Calculated properties

[r2SCAN] H_O (one H on an O site) in amorphous In-Ga-Zn oxide with In:Ga:Zn = 1:1:2, q = -1, d(H–Ga) = 1.66 Å, d(H–In) = 2.15 Å, d_min(H···O) = 2.37 Å (remark: a learned potential made the glass; this method's wavenumbers just missed their lab check): highest harmonic wavenumber of H = 1512 cm-1, Bader charge of H = -0.47 e